Calculated properties

compound & symmetry & theory & formation enthalpy [eV atom⁻¹] \\
\hline
CaPtSi & P21/c & DFT-r2SCAN & -1.05 \\